Calculated properties

At the PBEsol level, rhombohedral Ag4CaGa2Zn (#166) shows an atomic volume of 18 Å3/atom.

At the rev-vdW-DF2 level, tantalum-site zirconium (next to 8 Co and 4 Ru) in tetragonal Co3Ru3Ta2 (#115) (1-in-8 replacement) shows a density of states within about 0.4 eV of the Fermi energy of 1.139 states/eV per atom.

At the LDA level, Sc substituting for Y in β-Y2Si2O7 (C2/m) (10% Sc) shows a computed largest gap near EF of 4.658 eV and a computed E_gap (HOMO-LUMO) of 4.658 eV.

According to LDA, a neutral S vacancy (site 4 of 4) in NbWS2Se2 (Cm) (24-atom cell) has a density of states within about 0.4 eV of the Fermi energy of 0.508 states/eV per atom.

According to SevenNet-0 (machine-learned potential), orthorhombic Hf3Ir5 (#55) has a formation energy of -0.9 eV atom⁻¹.

At the DD-PBE0 level, neutral arsenic on the gallium site (site 1 of 5) in orthorhombic AlAs2Ga5Sb4 (#25) (24-atom host supercell) (remark: doubtful: the moment doesn't fit the electron count, so bands are partly filled on this k-mesh) shows a computed E_gap (HOMO-LUMO) of 0.000 eV, a total spin moment per cell of 0.691 μ_B and a largest single-site spin moment (m_max) of 0.068 μ_B.

According to PBEsol, a neutral mercury vacancy in monoclinic Cd2HgMgS4 (#6) (32-atom host supercell) (remark: doubtful: the moment doesn't fit the electron count, so bands are partly filled on this k-mesh) has a total spin moment per cell of 0.906 μ_B and a largest single-site spin moment (m_max) of 0.131 μ_B.

According to r²SCAN+D3(BJ)-ATM, Ti4BN2 (Cmcm) has a density of states within about 0.4 eV of the Fermi energy of 0.434 states/eV per atom.

According to PET-OMat-S (machine-learned potential), the (110) surface of TaNb2Mn3 (P4/mmm) (8.6 Å film) has a surface energy σ of 2.5 J/m².

At the HSE06+D3(BJ) level, Si substituting for Sb in stibioclaudetite (SbAsO3) (P21/c) (1 in 8) shows a computed largest gap near EF of 2.938 eV, a computed E_gap (HOMO-LUMO) of 2.938 eV, a total spin moment per cell of 1 μ_B and a largest single-site spin moment (m_max) of 0.143 μ_B.

At the r2SCAN level, a neutral Al-on-Ge antisite (site 1 of 2) in Al2Ge2O7 (P21/m) (44-atom cell) shows a total spin moment per cell of 1 μ_B and a largest single-site spin moment (m_max) of 0.426 μ_B.

According to PBEsol, a neutral indium vacancy in cubic CIn2OY6 (#225) (30-atom supercell, elemental reference states) has an E_form of 4.5 eV.

According to r²SCAN+rVV10, ZrFe10Si2 (C2/m) has a density of states within about 0.4 eV of the Fermi energy of 0.536 states/eV per atom, a spin polarization near EF of -17.74 % and a largest single-site spin moment (m_max) of 2.847 μ_B.

According to LDA, Ag5CuAu2 (Pmm2) (remark: doubtful: it includes the strain energy of another functional's geometry) has a formation energy of 0.0 eV atom⁻¹.

According to r2SCAN, a (010)-oriented orthorhombic AlSr6Zn5 surface (#65) (16.2 Å thick film) has an average nearest-neighbor distance of 3.259 Å, a film thickness (nucleus to nucleus) of 13.94 Å and a shortest interatomic distance of 3.170 Å.

At the r2SCAN level, a (110)-oriented cubic H6IrK2Na surface (#225) (8.5 Å thick film) shows a VBM depth below vacuum of 4.3 eV.

According to PBEsol, neutral tellurium on the tin site (site 1 of 3) in rhombohedral AuSn3Te4 (#160) (32-atom host supercell) has a density of states within about 0.4 eV of the Fermi energy of 0.372 states/eV per atom.

According to HSE06, a (100)-oriented tetragonal Nb5Pd2 surface (#139) (6.6 Å thick film) has a computed band gap of 0.0 eV.

At the PBEsol level, a (10-10)-oriented trigonal O8SiSrV2 surface (#147) (13.8 Å thick film) shows an electron affinity (EA) of 5.6 eV.

At the HSE03 level, triclinic C8Hf2Nb5Sc (#1) (two solute atoms near each other) shows a density of states within about 0.4 eV of the Fermi energy of 0.250 states/eV per atom.

At the PBEsol level, a neutral Pd vacancy (site 1 of 3) in Pd5Al6 (C2/m) (33-atom cell) shows a density of states within about 0.4 eV of the Fermi energy of 0.301 states/eV per atom.

According to r2SCAN, a (11-20)-oriented rhombohedral AuInPd surface (#166) (4.4 Å thick film) has a surface energy σ of 0.8 J/m².

At the PBEsol level, a (010)-oriented monoclinic Cl2CsFHg surface (#11) (4.5 Å thick film) (remark: doubtful: the cells may differ in a second way, such as a distortion that only some of them made, so their differences needn't come from the stated change) shows an electron affinity (EA) of 3.0 eV.

At the DD-RSH-CAM level, In substituting for Al in Ag2TlAlS4 (I-4) (1 in 4) shows a computed E_gap (HOMO-LUMO) of 1.534 eV.

At the r²SCAN+rVV10 level, a neutral oxygen vacancy (site 4 of 4) in monoclinic O4TiW (#4) (24-atom supercell, elemental reference states) shows an E_form of 5.2 eV.

At the r2SCAN level, K2NiF4-type Ca2O4Si (#139) shows a computed largest gap near EF of 4.880 eV and a computed E_gap (HOMO-LUMO) of 4.880 eV.

According to PET-OMAD-S (machine-learned potential), tetragonal NbPdTiZn (#99) has a formation energy of -0.3 eV atom⁻¹.

According to r2SCAN, ruthenium-site arsenic in modified-fluorite O2Ru (1-in-8 replacement) has a density of states within about 0.4 eV of the Fermi energy of 0.560 states/eV per atom.

According to GAM, a (101)-oriented tetragonal CoIrTi4 surface (#123) (11.5 Å thick film) has a total magnetic moment per atom of 0.0 μB per atom.

According to r2SCAN, tetragonal B2MgN6Zn5 (#139) has a density of states within about 0.4 eV of the Fermi energy of 0.037 states/eV per atom and an energy relative to the composition-weighted average of Mg3BN3 and Zn3BN3 in their P4/mmm forms of -15.24 meV/atom.

At the HISS level, a (010)-oriented triclinic As4B2GaIn surface (#1) (9.2 Å thick film) shows a computed lowest direct bandgap of 1.531 eV.

According to LDA, Mg2SeS (P-4m2) (remark: doubtful: it includes the strain energy of another functional's geometry) has an energy relative to the composition-weighted average of MgSe and MgS in their F-43m forms of 6.452 meV/atom.